Q: What does transition-state theory on r2SCAN+rVV10 give for the reaction Si-H + HF → Si-F + H2 of one molecule with one Si-H bond in a-SiN:H ([H] = 20 at.%, cell composition Si₄₄N₆₂H₂₆) (single 1.47 Å bond chosen as typical, d(Si–H) = 1.47 Å and d(Si–N) = 1.72, 1.75, 1.85 Å at the attacked Si, leaving H coordinated to 1 Si) (remark: not checked against measurements; the glass is a bond-switching model; other bonds change too; no tunnelling or back reaction)?
A: The log10 of the pre-exponential factor in s⁻¹ at 25 °C, including the zero-point contribution is 14.5, the log10 of the rate constant in s⁻¹ from the pre-reaction complex at 400 °C is 3.5, the decadic logarithm of the rate in s⁻¹, normalised per bond, with the dissolved molecules in equilibrium with 1 bar of gas at 400 °C is -3.2, the log10 of the pre-exponential factor in s⁻¹ at 400 °C, including the zero-point contribution is 13.8, the log10 of the rate constant in s⁻¹ from the pre-reaction complex at 900 °C is 7.7 and the decadic logarithm of the rate in s⁻¹, normalised per bond, with the dissolved molecules in equilibrium with 1 bar of gas at 900 °C is 0.7.

Task: estimate the ωB97M-V/C-PCM//B3LYP-D4 result for the aqueous cleavage of the Si-H bond of Si(GeH3)2F-H (a cluster model of SiGe) by HF2⁻ (3 further explicit waters, etchant at 1 mol/L, associative path) (remark: this method missed its lab check).
Answer: ΔG_RC relative to isolated reactants (T = 25 °C) 24.8 kJ/mol, Gibbs energy change from the separated reactants to the first intermediate (adduct) at 25 °C 10.2 kJ/mol, Gibbs free energy of TS2 (Si–F bond formation with H transfer) relative to the separated reactants at 25 °C 50.6 kJ/mol, free energy of intermediate 2 (an adduct) with respect to the isolated reactants at 25 °C 47.5 kJ/mol, Gibbs energy of the third transition state relative to the separated reactants (Si-H breaks and H transfer, 25 °C) 56.9 kJ/mol and G_rel of the product complex (25 °C, reference: infinitely separated reactants) -92.6 kJ/mol

Task: estimate the a mean-field microkinetic model on rev-vdW-DF2 (worse than guessing on published processes) result for thermal ALD, film: NiSi, starting surface: NiSi(111), mixed Ni/Si termination, pulse sequence: Ni(CH₂CHCH₂)₂, Si₂H₆ (doses: 10 Pa for 2 s then 100 Pa for 10 s, with 5 s purges) (remark: this model missed its lab check; growth from the precursor alone may be false; the model has no sink for the precursor's carbon, so any that stays limits growth; self-limited growth, off the film's composition, with solid C favoured).
Answer: net Ni GPC at 300 °C 2.6 atoms/nm² and net Si GPC at 300 °C 5.2 atoms/nm²

Q: What does dielectric-dependent r2SCAN hybrid on r2SCAN geometries give for Ti_Si at the Si core of the vacancy-type Frank partial dislocation in silicon carbide (SiC) (P6₃mc) (4H polytype, b = 1/4[0001], u = ⟨11-20⟩, stacking-fault plane (0001), lowest-energy core model found, linear defect density 1 per 12.3 Å) (remark: the same calculation in r2SCAN missed its lab check in Si; the clean core has a lower form, which was corrected for)?
A: The binding energy to the dislocation in charge state 0 (positive = attractive) is 1.08 eV.

Q: What does DFT (PBEsol) give for sulfur at an interstitial site in aluminum nitride (AlN) (at the energy minimum of the migration path) (remark: not checked against measurements)?
A: The Ω_rel at q = 0 is 18.4 Å³.

Q: What does r2SCAN+rVV10 give for the reaction Hf-O + CH3OH → Hf-OCH3 + H-O of one molecule with one Hf-O bond in amorphous HfO₂ network (before the molecule arrives at one representative 2.2 Å Hf–O bond, attacked Hf coordinated by 8 O, leaving O by 3 Hf at 103° and 144° to that bond) (remark: a learned potential made the glass)?
A: The attacked-Hf Bader charge is 2.68 e and the q_Bader(leaving O) is -1.30 e.

Task: estimate the LC-ωPBE-D3(BJ)/SMD//B3LYP-D4 result for the aqueous cleavage of the Si-O bond of Si(OH)3-OAl(OH)3⁻ (a cluster model of a silicate of Al) by water (3 further explicit waters, in pure water, an alternative to the lowest path found, associative path) (remark: this method missed its lab check; the metal has fewer neighbors than in many solids, so may react far more easily than its film; the metal may hold too few waters; forms with a further bridge, which can be much lower, were left out).
Answer: Gibbs free energy of activation ΔG‡ at 25 °C for the greatest climb from the reactants or any previously reached minimum 110.7 kJ/mol

Task: estimate the r2SCAN+rVV10//rev-vdW-DF2 result for the fragmentation Ta(NH)Br₃(a) → TaBr₃(a) + NH(a) on (101̄1)-oriented ε-TaN with nitrogen termination (remark: this method puts whole depositions too far uphill).
Answer: reaction energy E_rxn, non-interacting separate adsorbates -0.24 eV

Task: estimate the r2SCAN+rVV10 result for hexafluorobutadiene adsorbed on bare NiAl(110) (molecular adsorption, coverage 1.08 nm⁻²) (remark: this method missed its lab check; at best metastable, as a reacted form is lower in r2SCAN+rVV10).
Answer: adsorption energy E_ads (negative = exothermic) -0.51 eV

Task: estimate the optB88-vdW//rev-vdW-DF2 result for AlH(CH₃)₂F* on Al/Rh-terminated RhAl(110) (remark: the same calculation in rev-vdW-DF2 missed its lab check; a pose with a barely broken bond is lower; some starts fell apart, so it may be short-lived).
Answer: energy of formation from Al(s), CH₄(g), HF(g) and H₂(g) -2.21 eV

Task: estimate the r2SCAN+rVV10 result for a Pca2_1 ZrO₂ (101) slab in vacuum (12 cation layers) (polarization along c, 1 OH⁻ adsorbed on the positive surface and 1 H⁺ on the negative surface per 37 Å² cell) (remark: not checked against measurements; sensitive to the arrangement of H).
Answer: E_vac(P+ face) − E_vac(P− face) 0.21 eV

Q: What does HSE06-D3(BJ)//r2SCAN+rVV10 give for the reaction [C2H3O2]* + Mo(PhEt)2 → [C2H3O2]Mo(PhEt)* + PhEt (Mo(PhEt)2 = bis(ethylbenzene)molybdenum) at a full inhibitor layer of acetic acid (bound by AcOH + OH* → C2H3O2* + H2O; 3.4 per nm²) on amorphous SiO₂ with 4.1 OH per 100 Å² of surface (simulation cell cross-section 1.45 nm²) (remark: not checked against measurements; from a constrained structure, not a true saddle; one patch of a glass that a learned potential made; the slab has a lower form)?
A: The transition-state energy referenced to the reactants at infinite separation is 1.50 eV and the E_TS − E_IS, with the adsorbed state as initial state (IS) is 2.24 eV.

Task: estimate the r2SCAN+rVV10 result for O-deficient orthorhombic Pca2_1 Hf₀.₇₅Zr₀.₂₅O₂ with uncompensated vacancies on 3.12% of the O sites (fully relaxed (zero stress), one Hf₂₄Zr₈O₆₂ SQS realization, single ferroelectric domain, Voigt axes 1 ∥ long lattice vector and 3 ∥ P counted from fluorite) (remark: not checked against measurements).
Answer: stiffness matrix element C11 392 GPa, stiffness matrix element C22 395 GPa, stiffness matrix element C33 365 GPa, stiffness matrix element C23 126 GPa, stiffness matrix element C13 115 GPa and stiffness matrix element C12 155 GPa

Task: estimate the RPBE//rev-vdW-DF2 result for the Al(CH₃)ClI* → AlClI* + CH₃* step on the Al-terminated (110) facet of γ-TiAl (remark: this method puts whole depositions too far uphill).
Answer: reaction energy E_rxn, non-interacting separate adsorbates 0.15 eV

Task: estimate the r2SCAN+rVV10 result for the polar Pca2₁ phase of HfO₂ with 3.12 cat.% Ba and compensating vacancies on 1.56% of O sites (unstressed, one Hf₃₁BaO₆₃ SQS, uniform polarization inversion, SA-type oxygen displacement across the cation planes, Pbcm structure on the path) (remark: not checked against measurements).
Answer: ferroelectric switching barrier 158.1 meV per formula unit, ΔE between final and initial polarization states, E_final − E_initial, with dopants kept on their original sites -0.1 meV per formula unit and half of the polarisation reversal 2P_s along the c-axis 64.8 μC/cm²

Task: estimate the ωB97M-V//ωB97X-D3(BJ) result for the gas-phase dissociative ionization e⁻ + TaCl5(NMe3) → TaCl5⁺ + NMe3 + 2 e⁻ (remark: not checked against measurements).
Answer: thermodynamic threshold energy at 0 K 11.41 eV